* Al2AsGaSb2 [#156], +1% (11-20) biaxial strain: PBE E_strained − E_unstrained 1.801 meV atom⁻¹, average in-plane normal stress (+ tensile, − compressive) 1.045 GPa
* GeSiO4 [C2], -2.4% biaxial strain in the (001) plane: MACE-MPA-0 (machine-learned potential) E_strained − E_unstrained 4.035 meV atom⁻¹, average in-plane normal stress (+ tensile, − compressive) -1.690 GPa
* Ga2O4Pb [#9], -1.5% (001) biaxial strain: PBE E_strained − E_unstrained 3.134 meV atom⁻¹, average in-plane normal stress (+ tensile, − compressive) -1.927 GPa
* HfLa2O6Pb [#148], +3% (0001) biaxial strain: PBE E_strained − E_unstrained 22.60 meV atom⁻¹, average in-plane normal stress (+ tensile, − compressive) 7.170 GPa
* Al8CoNi7 [#47], +0.5% (001) biaxial strain: EAM (force field) E_strained − E_unstrained 0.275 meV atom⁻¹, average in-plane normal stress (+ tensile, − compressive) 0.767 GPa
* Li3Ni3TeO8 [R-3m], -0.8% biaxial strain in the (0001) plane: SevenNet-0 (machine-learned potential) E_strained − E_unstrained 0.881 meV atom⁻¹, average in-plane normal stress (+ tensile, − compressive) -1.750 GPa
* NbO4Y [#119], +2% [110] uniaxial strain: MACE-MPA-0 (machine-learned potential) E_strained − E_unstrained 1.729 meV atom⁻¹, σ_uniaxial (tensile > 0) 1.849 GPa
* Nb2O6Sr [#123], +2.25% (001) biaxial strain: PBEsol E_strained − E_unstrained 16.34 meV atom⁻¹, average in-plane normal stress (+ tensile, − compressive) 8.563 GPa
* Sc3InO6 [R3], -1.2% uniaxial strain along [0001]: MACE-MPA-0 (machine-learned potential) E_strained − E_unstrained 1.088 meV atom⁻¹, σ_uniaxial (tensile > 0) -2.340 GPa
* Co3Ni3PdZn [#99], -1% (110) biaxial strain: CHGNet 0.3.0 (machine-learned potential) E_strained − E_unstrained 1.066 meV atom⁻¹, average in-plane normal stress (+ tensile, − compressive) -1.416 GPa
* HfPtSi2 [#26], -1.2% (010) biaxial strain: PET-OMat-S (machine-learned potential) E_strained − E_unstrained 2.603 meV atom⁻¹, average in-plane normal stress (+ tensile, − compressive) -2.182 GPa
* GaInN2 [#8], -1.2% (010) biaxial strain: PBEsol E_strained − E_unstrained 3.819 meV atom⁻¹, average in-plane normal stress (+ tensile, − compressive) -3.531 GPa